| Compound | Symmetry | Method | Bulk modulus [GPa] |
|---|---|---|---|
| molybdenum nickel silicide Mo11NiSi24 | P1, #1 | r2SCAN | 210 |
| AuSn5Se4 | I4/mmm | r2SCAN+rVV10 | 58 |
| zinc ruthenium oxide ZnRuO4 | Cmmm, #65 | r2SCAN | 180 |
| CaAu4Sn12 | Im-3 | r2SCAN | 69 |
| Sr6Pt | Pnma | r2SCAN | 14 |
| calcium hafnium oxide CaHf15O31 | P1, #1 | r2SCAN | 208 |
| InSbTe3 | R3m, #160 | r2SCAN+rVV10 | 30 |
| CoSb2O6 | P-31m, #162 | r2SCAN+U | 144 |
| Nb36Ga17C18As | P-6m2, #187 | r2SCAN | 189 |
| cesium yttrium fluoride CsYF4 | Cmcm, #63 | r2SCAN | 34 |
| intermetallic Sr4PdZn3 | Pmm2, #25 | r2SCAN | 28 |
| titanium niobium carbide TiNb2C2 | C2/c, #15 | r2SCAN+rVV10 | 215 |